Simulation summary

[HSE06 on r²SCAN geometries] low-density amorphous InGaZnO4 (4.75 g/cm³), O atom (bonded to 1 Ga and 2 Zn at 1.80 to 1.97 Å), defect-free, quenched sample 1 (remark: such values missed their lab check; a learned potential made the glass): ¹⁷O QCC (C_Q) = -5.45 MHz
[r²SCAN+rVV10] hydrogenated amorphous silicon carbonitride (SiCN:H) with 39% H (modelled as Si36N22C28H54), reaction Si-H + HBr → Si-Br + H2 of one molecule with one Si-H bond, at one 1.49 Å bond picked for a low product, with the attacked Si bonded to 1 H and 3 N, and the leaving H to 1 Si (remark: this method missed its lab check on reaction energies; the glass is a bond-switching model): ΔG of reaction with the byproduct outgassed at 25 °C, 1 bar per gas = -1.16 eV, ΔG of reaction with the byproduct outgassed at 400 °C, 1 bar per gas = -1.07 eV, ΔG of reaction with the byproduct outgassed at 900 °C, 1 bar per gas = -0.98 eV
[rev-vdW-DF2] hydroxylated monoclinic HfO2(-111), with 2.3 terminal OH and 2.3 bridging OH per nm², band of the bend of OH bonded to two Hf (the 3rd highest in wavenumber of 3 such; one mode per cell) at the reacting site after the step O-H* + MoO2Cl2 → O-MoO2Cl* + HCl, 1.3 nm² cell (remark: not checked against measurements; the product may have lower forms): out-of-plane IR intensity per cell = 9.9 km/mol
[RPBE on rescaled rev-vdW-DF2 geometries] Nb substituting for one Ni atom at a depth of 0.3 Å in Ni/Si-terminated NiSi(111), axes b < a < c, Nb relaxes off the site (remark: the same calculation in rev-vdW-DF2 missed its lab check on pure metals): formation energy of substitutional Nb on the Ni site, referenced to solid Nb and ferromagnetic solid Ni = 0.77 eV, E_segr from a like site at 4.0 Å depth to this site (negative if exothermic) = -0.73 eV
[LAK + Boltzmann transport with a constant relaxation time] h-ZrRuAs, r2SCAN structure (remark: the same calculation in r2SCAN missed its lab check on Hall coefficients for a constant mean free path; so anisotropic that a polycrystal's value can lie far from the mean): ordinary Hall coefficient for B ∥ a and ωcτ ≪ 1 at 295 K (RH < 0 for electrons) = -0.462 ×10⁻¹⁰ m³/C, ordinary weak-field Hall coefficient at 295 K with the field along the c axis (negative for electron-like carriers) = 19.5 ×10⁻¹⁰ m³/C, directional mean of the ordinary Hall coefficient for ωcτ ≪ 1 at 295 K (RH < 0 for electrons) = 6.21 ×10⁻¹⁰ m³/C
[HSE06-D3(BJ)//r²SCAN+rVV10] amorphous Si3N4 with 4.3×10¹⁴ cm⁻² NH2 and 4.3×10¹⁴ cm⁻² NH, (cyclopentadienyl)tris(dimethylamido)hafnium adsorbed on a full inhibitor layer of pivalic acid (bound by tBuCOOH + NH2* → C5H9O2* + NH3; 3.4 per nm²), less one molecule per cell,, 1.16 nm² cell (remark: not checked against measurements; one patch of a glass that a learned potential made; the slab has a lower form): molecular ΔE_ads (negative for binding) = -0.86 eV
[RPBE//rev-vdW-DF2] reaction C6H6* → cyclo[CCHCHCHCHCH]* + H* on Si-terminated tetragonal MoSi2(112) (remark: not checked against measurements): reaction energy for separately adsorbed reactants and products = -0.83 eV
[rev-vdW-DF2] bare (110)-oriented tungsten surface, ordered monolayer of the phosphonic acid C10H6F17O3P (R-PO(OH)2 → RPO3H* + ½ H2, R = 1H,1H,2H,2H-perfluorodecyl), 3.54 molecules per nm², 1 per cell: number of gauche defects in the tails = 0 per cell, average number of bonds anchoring the adsorbate to the surface = 2 per molecule, mean O_ads–W_surf bond length = 2.12 Å
[r²SCAN with HSE06 band edges] tetragonal PbTiO3, interstitial nitrogen atom (remark: a lower state may be missing): 0–0 transition energy for hole capture starting from charge state -1 = 1.58 eV, relaxation energy E_rel (hole capture, initial charge -1) = 0.74 eV, ⟨ħω⟩ (h⁺ capture, initial q = -1) = 67 meV, lower-bound estimate of the Huang–Rhys parameter S for hole trapping in charge state -1 = 11.1, classical barrier ΔEb for non-radiative hole capture in the -1 charge state = 0.24 eV, PL band width W(300 K) for hole capture by the -1 state = 0.56 eV
[r²SCAN+rVV10] Cr adatom on a free-standing 1H-WS2 monolayer with a V_S2 column vacancy (top and bottom S of the same column missing) (remark: this method missed its lab check): adsorption energy at the most stable site, relative to the isolated atom (positive = bound) = 2.41 eV, ETS − E_free atom for penetration through the sheet = 1.30 eV, energy of the Cr atom at its global minimum site, bulk Cr as reference = 1.34 eV, transition-state energy for passing through the sheet, relative to bulk Cr = 5.05 eV, energy relative to an adatom on the pristine sheet at its deepest site = -1.37 eV, energy at the top of the pass-through path measured from the adatom state on the pristine monolayer = 2.34 eV
[ωB97X-D3(BJ)] gas-phase reaction CoCp(CO) + SiH3NHSiH3 → CoH(N(SiH3)2)Cp(CO), second reactant: a molecular model of an imide bridge; surface modeled: silicon nitride: H–N distance in the product (broken bond) = 2.37 Å, Mayer bond order (MBO) of the cleaved H–N bond in the product = 0.00, r_Co–H (new bond, product geometry) = 1.45 Å, Mayer bond order of the new Co-H bond in the product = 0.83, r_Co–N (new bond, product geometry) = 1.92 Å, Mayer bond order of the new Co-N bond in the product = 0.74
[r²SCAN+rVV10] zinc blende AlN with Cr on 8.33% of the cation sites, stress-free, one quasi-random Al44Cr4N48 cell (remark: not checked against measurements): total energy relative to the wurtzite structure = 34.1 meV per formula unit
[transition-state theory on rev-vdW-DF2//r²SCAN+rVV10] silicon (100) surface, 2×1 dimer reconstruction, with one chlorine atom on each dimer atom, reaction Ru(dmbd)(CO)3 → Ru(dmbd)(CO)2* + CO (Ru(dmbd)(CO)3 = tricarbonyl(2,3-dimethylbutadiene)ruthenium), 1.18 nm² cell, gas at 10 Pa (remark: not checked against measurements): −kB d ln k_des/d(1/T) of the gaseous product at 250 °C = 0.07 eV, log10 k_des (k_des in s⁻¹) for the gaseous product at 250 °C = 12.8
[ωB97X-D3(BJ)] the reactant complex of the gas-phase reaction HfCl4 + HOSiH2OSiH2OH → Hf(OSiH2OSiH2OH)Cl3 + HCl, singlet; second reactant: a molecular model of a pair of neighbouring silanols; surface modeled: silica: H–Cl distance (bond formed in the reaction) = 2.56 Å, Mayer bond order of the new H–Cl bond made by the reaction = 0.03
[r²SCAN+rVV10] (Ca, Si)-codoped AlN in the rocksalt structure (16.7% and 16.7% of cation sites, respectively), stress-free, one quasi-random Al32Ca8Si8N48 cell: volume per cation = 19.18 Å3
[DD-r²SCAN] zinc-blende GaP (space group F-43m), Ru on Ga's site, net spin 2 μB at charge -1 and 3 μB at charge -2 (remark: the spin is unsure): ε(−/2−) − Ev = 1.86 eV, Ec − ε(−/2−) = 0.50 eV
[RPBE//rev-vdW-DF2] Ni(CH2CHCH2)2* on the Ni-terminated δ-Ni2Si(100) surface (axes b < a < c) (remark: the same calculation in rev-vdW-DF2 missed its lab check on binding energies): harmonic Gibbs free energy of adsorption at 10 Pa and 200 °C = 0.19 eV, harmonic Gibbs free energy of adsorption at 10 Pa and 300 °C = 0.47 eV, harmonic Gibbs free energy of adsorption at 10 Pa and 400 °C = 0.76 eV
[r²SCAN+rVV10] substrate-free Hf0.5Zr0.5O2 film 5 cation layers thick, cut parallel to the (110) plane of the tetragonal P42/nmc crystal, indexed on a 3.6 × 3.6 × 5.2 Å cell, Hf and Zr in alternate planes, bare (remark: not checked against measurements; the film left that phase as it relaxed, and what it became depends on the search): effective coordination number in cation layer 1, counted from the surface with the higher vacuum level = 4.8, effective coordination number in cation layer 2, counted from the surface with the higher vacuum level = 6.2, effective coordination number in cation layer 3, counted from the surface with the higher vacuum level = 6.4, effective coordination number in cation layer 4, counted from the surface with the higher vacuum level = 6.2, effective coordination number in cation layer 5, counted from the surface with the higher vacuum level = 4.9
[LAK ΔSCF on r²SCAN geometries] amorphous HfO2 and amorphous SiO2 between TiN(001) electrodes with 1.7 more O per nm², O atom (bonded to 3 Hf at 2.02 to 2.12 Å; 4.2 Å into the amorphous HfO2 from the electrode's outer plane) in a stack (remark: atoms' shifts narrowly missed their lab check; one small model of the interface; the shift's zero is unsure by a few tenths of an eV): O 1s core-electron binding energy shift (ΔCEBE), zeroed at the mean for amorphous HfO2 lying 3 to 5.5 Å from the metal = 0.20 eV
[RPBE on r²SCAN+rVV10 geometries] one Pd atom on free-standing monolayer 1H-MoS2 with two S vacancies, one in each face and as close as they can be, at 6% biaxial tension (remark: the same calculation in r2SCAN+rVV10 missed its lab check): adsorption energy at the most stable site, relative to the isolated atom (positive = bound) = 3.45 eV, ETS − E_free atom for penetration through the sheet = -2.75 eV, energy relative to an adatom on the pristine sheet at its deepest site = -1.58 eV, energy at the top of the pass-through path measured from the adatom state on the pristine monolayer = -0.88 eV
[DFT-r2SCAN] 4H-SiC (space group P63mc), As on Si's site next to a vacancy of C, on the hexagonal site of C and the hexagonal site of Si, net spin 0 μB at charge +1 and 1 μB at charge 0 (remark: such energies were too low in their lab check): vertical optical emission energy, conduction band to defect, charge +1 before capture = 0.42 eV, vertical optical transition energy for electron ionization at q = 0 = 1.50 eV, vertical emission energy for radiative capture of a hole by the defect in charge state 0 = 1.11 eV, vertical hole photoionization energy of the defect in charge state +1 = 2.18 eV
[a collision-limit estimate on CCSD(T)//PBE0-D3(BJ) with Lindemann falloff] gas-phase reaction CH3NC(CH3)NCH2 → CH3CNCH3 + CH2N (remark: not checked against measurements): log10 of an upper bound on the rate constant in s⁻¹ at 300 °C, in 100 Pa of N2 = -9.0
[RPBE + a wind-force scattering model] AuAl (space group P2_1/m, No. 11), vacancy-mediated Al self-diffusion jump, 3.43 Å jump with fractional vector 0, -1, 0, from the 2e Al site whose nearest neighbor is Au at 2.59 Å to an equivalent one, cell with β = 92° (remark: the same calculation in r2SCAN missed its lab check): electromigration wind-force coefficient K, Z*_wind × ρ, with j parallel to the jump vector (negative = force in the direction of electron flow) = -67 uOhm cm
[r²SCAN+rVV10] single Ca atom on Se-deficient freestanding monolayer GaSe, one Se atom removed from the top surface (remark: this method missed its lab check): ETS − E_free atom for penetration through the sheet = -1.79 eV, transition-state energy for passing through the sheet, relative to bulk Ca = 0.45 eV, energy at the top of the pass-through path measured from the adatom state on the pristine monolayer = 0.01 eV